Task: estimate the r2SCAN+rVV10 with HSE06 band edges result for rhombohedral LiCoO₂ (101̄4) on cubic Ge (110), lattice match 2.
Answer: valence band step from Ge to LiCoO₂ -2.11 eV and conduction band step from Ge to LiCoO₂ 1.48 eV

Q: What does r2SCAN+rVV10 with HSE06 band edges give for Fm-3m NaBr(110) on I4/mmm Ba2ZrS4(001)?
A: The valence band step from Ba₂ZrS₄ to NaBr is -1.91 eV and the conduction band step from Ba₂ZrS₄ to NaBr is 2.07 eV.

Task: estimate the r2SCAN+rVV10 with HSE06 band edges result for rocksaline MgMoN₂ (101̄4) on rock-salt MgO (100), lattice match 2.
Answer: valence band step from MgO to MgMoN₂ 3.44 eV and conduction band step from MgO to MgMoN₂ -1.97 eV

Q: What does r2SCAN+rVV10 with HSE06 band edges give for Pnma YCuS2(101) on P4/nmm LaOF(101)?
A: The valence band step from LaOF to YCuS₂ is 2.10 eV and the conduction band step from LaOF to YCuS₂ is -1.64 eV.

Task: estimate the r2SCAN+rVV10 with HSE06 band edges result for F-43m NbRuSb(100) on P4/nmm TmOI(001) (remark: 4f levels left out).
Answer: valence band step from TmOI to NbRuSb 2.28 eV and conduction band step from TmOI to NbRuSb -0.744 eV

Q: What does r2SCAN+rVV10 with HSE06 band edges give for cubic Rb₂PtCl₆ (100) on monoclinic ScNbO₄ (010)?
A: The valence band step from ScNbO₄ to Rb₂PtCl₆ is 0.606 eV and the conduction band step from ScNbO₄ to Rb₂PtCl₆ is -1.51 eV.

Task: estimate the r2SCAN+rVV10 with HSE06 band edges result for Pnma SrZrO3(001) on P-4m2 AlInP2(100) [zincblende (110)].
Answer: valence band step from AlInP₂ to SrZrO₃ -2.98 eV and conduction band step from AlInP₂ to SrZrO₃ 0.134 eV

Task: estimate the r2SCAN+rVV10 with HSE06 band edges result for rhombohedral CaCN₂ (011̄2) on cubic KCl (100).
Answer: valence band step from KCl to CaCN₂ 2.23 eV and conduction band step from KCl to CaCN₂ 0.490 eV

Task: estimate the r2SCAN+rVV10 with HSE06 band edges result for tetragonal MgF₂ (100) on tetragonal Si₃Ge (112) [diamond structure (110)].
Answer: valence band step from Si₃Ge to MgF₂ -6.85 eV and conduction band step from Si₃Ge to MgF₂ 1.96 eV

Q: What does r2SCAN+rVV10 with HSE06 band edges give for hexagonal Si₃N₄ (0001) on trigonal MgCl₂ (0001)?
A: The valence band step from MgCl₂ to Si₃N₄ is 2.91 eV and the conduction band step from MgCl₂ to Si₃N₄ is 1.70 eV.

Task: estimate the r2SCAN+rVV10 with HSE06 band edges result for trigonal BaMg₂As₂ (0001) on monoclinic As₂Te₃ (201).
Answer: valence band step from As₂Te₃ to BaMg₂As₂ 0.357 eV and conduction band step from As₂Te₃ to BaMg₂As₂ 1.27 eV

Q: What does r2SCAN+rVV10 with HSE06 band edges give for cubic BeS (110) on cubic PtP₂ (110)?
A: The valence band step from PtP₂ to BeS is -1.30 eV and the conduction band step from PtP₂ to BeS is 1.02 eV.

Task: estimate the r2SCAN+rVV10 with HSE06 band edges result for hexagonal GaN (0001)A on hexagonal MoS₂ (0001).
Answer: valence band step from MoS₂ to GaN -1.88 eV and conduction band step from MoS₂ to GaN -0.126 eV

Q: What does r2SCAN+rVV10 with HSE06 band edges give for tetragonal La₂O₂Te (103) on tetragonal Ca₄As₂O (101)?
A: The valence band step from Ca₄As₂O to La₂O₂Te is -0.645 eV and the conduction band step from Ca₄As₂O to La₂O₂Te is 0.112 eV.

Task: estimate the r2SCAN+rVV10 with HSE06 band edges result for R-3m Sb2Te3(0001) on I41/a BaMoO4(101).
Answer: valence band step from BaMoO₄ to Sb₂Te₃ 2.38 eV and conduction band step from BaMoO₄ to Sb₂Te₃ -2.93 eV

Q: What does r2SCAN+rVV10 with HSE06 band edges give for cubic PbS (111) on rhombohedral Sb₂Te₃ (0001)?
A: The valence band step from Sb₂Te₃ to PbS is 0.479 eV and the conduction band step from Sb₂Te₃ to PbS is 0.711 eV.

Task: estimate the r2SCAN+rVV10 with HSE06 band edges result for orthorhombic SnS (100) on cubic Ge (110), lattice match 2.
Answer: valence band step from Ge to SnS -0.641 eV and conduction band step from Ge to SnS -0.0832 eV

Task: estimate the r2SCAN+rVV10 with HSE06 band edges result for trigonal Pr₂O₂S (0001) on orthorhombic Ta₃N₅ (001) (remark: 4f levels left out).
Answer: valence band step from Ta₃N₅ to Pr₂O₂S -0.554 eV and conduction band step from Ta₃N₅ to Pr₂O₂S 1.09 eV

Task: estimate the r2SCAN+rVV10 with HSE06 band edges result for cubic OsSi (110) on cubic Sc₂O₃ (110).
Answer: valence band step from Sc₂O₃ to OsSi 4.22 eV and conduction band step from Sc₂O₃ to OsSi -0.673 eV

Q: What does r2SCAN+rVV10 with HSE06 band edges give for cubic SiC₂N₄ (100) on tetragonal CuGaSe₂ (110), lattice match 2?
A: The valence band step from CuGaSe₂ to SiC₂N₄ is -2.50 eV and the conduction band step from CuGaSe₂ to SiC₂N₄ is 1.70 eV.

Q: What does r2SCAN+rVV10 with HSE06 band edges give for Cmce BaSiN2(010) on Fd-3m Si(100), fit 2?
A: The valence band step from Si to BaSiN₂ is -0.277 eV and the conduction band step from Si to BaSiN₂ is 2.74 eV.

Q: What does r2SCAN+rVV10 with HSE06 band edges give for rhombohedral GaF₃ (101̄4) on cubic Xe (110)?
A: The valence band step from Xe to GaF₃ is -5.62 eV and the conduction band step from Xe to GaF₃ is -4.83 eV.

Task: estimate the r2SCAN+rVV10 with HSE06 band edges result for spinel ZnCr₂O₄ (100) on cubic MgAl₂O₄ (100).
Answer: valence band step from MgAl₂O₄ to ZnCr₂O₄ 1.66 eV and conduction band step from MgAl₂O₄ to ZnCr₂O₄ -1.35 eV

Task: estimate the r2SCAN+rVV10 with HSE06 band edges result for cubic TiCoSb (100) on hexagonal CuAlO₂ (101̄0).
Answer: valence band step from CuAlO₂ to TiCoSb 1.61 eV and conduction band step from CuAlO₂ to TiCoSb -0.488 eV